formula	space group	system	functional	remark	result
Zr2S	No. 164	-	GFN1-xTB (tight binding)	-	lowest optical phonon at the zone centre (negative if imaginary) 57.44 cm⁻¹
MgCdZnO3	No. 160	-	HSEsol	-	lowest optical phonon at the zone centre (negative if imaginary) 58.99 cm⁻¹
Ba2AgAuO4	No. 12	+2.25% [100]/[001] shear strain	HSE06 hybrid DFT	-	lowest optical phonon at the zone centre (negative if imaginary) 45.40 cm⁻¹
In2SnGeTe4	No. 10	-	MACE-MPA-0 (machine-learned potential)	-	lowest optical phonon at the zone centre (negative if imaginary) 30.99 cm⁻¹
CaSnCl4	No. 12	-	DFT-LDA	-	lowest optical phonon at the zone centre (negative if imaginary) 29.64 cm⁻¹
V6CoPd	Pm-3	-	GGA-PBEsol	-	lowest optical phonon at the zone centre (negative if imaginary) 135.6 cm⁻¹
chalcopyrite ZnSiSb2	-	-0.5% (100) biaxial strain	r2SCAN meta-GGA	-	lowest optical phonon at the zone centre (negative if imaginary) 59.69 cm⁻¹
rock-salt SnSe	Fm-3m	-1.2% uniaxial strain along [110]	DFT-LDA	-	lowest optical phonon at the zone centre (negative if imaginary) 39.68 cm⁻¹
Rh7Ga	No. 225	-	r2SCAN meta-GGA	-	lowest optical phonon at the zone centre (negative if imaginary) 112.6 cm⁻¹
RhPdCu6	No. 123	-	GGA-PBEsol	-	lowest optical phonon at the zone centre (negative if imaginary) 111.6 cm⁻¹; resistivity from phonons at 300 K (in the basal plane) 7.580 μΩ cm; resistivity from phonons at 300 K (along c) 6.875 μΩ cm; electron-phonon coupling constant λ 0.198; electrons' mean free path at 300 K 14.15 nm
TiAlO3	No. 148	keeping the TiRuO3 lattice	MACE-MPA-0 (machine-learned potential)	doubtful: it relaxed to a cell whose proportions differ from the given one's by over 8%	lowest optical phonon at the zone centre (negative if imaginary) 120.9 cm⁻¹
Ga4C3	No. 166	+0.8% (0001) biaxial strain	PET-OMat-S (machine-learned potential)	-	lowest optical phonon at the zone centre (negative if imaginary) 88.67 cm⁻¹
GeSiCSn	No. 9	-	DFT-LDA	-	lowest optical phonon at the zone centre (negative if imaginary) 101.5 cm⁻¹
RbNa2SbO4	No. 121	-	r2SCAN meta-GGA	-	lowest optical phonon at the zone centre (negative if imaginary) 102.0 cm⁻¹; mean electronic relative permittivity 2.703; long-wavelength refractive index (mean over directions) 1.644; birefringence (extraordinary less ordinary index) 0.016
Ir3Li	No. 123	-	SevenNet-l3i5 (machine-learned potential)	-	lowest optical phonon at the zone centre (negative if imaginary) 45.53 cm⁻¹
L12 MnNi3	Pm-3m	-0.8% biaxial strain in the (001) plane	MACE-MPA-0 (machine-learned potential)	-	lowest optical phonon at the zone centre (negative if imaginary) 191.8 cm⁻¹
Y2Ni2Ga	No. 71	(001) in-plane biaxial strain of +1.5%, no out-of-plane cell relaxation	r2SCAN meta-GGA	-	lowest optical phonon at the zone centre (negative if imaginary) 120.9 cm⁻¹
full-Heusler Co2FeSi	-	-3.6% strain along [001], no Poisson relaxation	HSEsol	-	lowest optical phonon at the zone centre (negative if imaginary) 281.6 cm⁻¹
Pb3SnS4	No. 166	under an applied pressure of 2 GPa	PET-MAD-S 1.6 (machine-learned potential)	-	lowest optical phonon at the zone centre (negative if imaginary) 37.83 cm⁻¹
Sc3S2	No. 166	+6.75% [11-20]/[0001] shear strain	GGA-PBEsol	-	lowest optical phonon at the zone centre (negative if imaginary) 109.4 cm⁻¹
Pd2B	No. 58	-2.4% (100) biaxial strain	HSE06 hybrid DFT	-	lowest optical phonon at the zone centre (negative if imaginary) 86.90 cm⁻¹
Pb3ZnS2Se2	No. 160	keeping the Pb3CdS2Se2 lattice	r2SCAN meta-GGA	-	lowest optical phonon at the zone centre (negative if imaginary) -39.06 cm⁻¹
ReO3-type WO3	-	+4.5% [001]/[110] shear strain	GGA-PBEsol	-	lowest optical phonon at the zone centre (negative if imaginary) -264.6 cm⁻¹
La3Y3InGa2Ge3	No. 5	-1.5% (001) biaxial strain	r2SCAN meta-GGA	-	lowest optical phonon at the zone centre (negative if imaginary) 68.26 cm⁻¹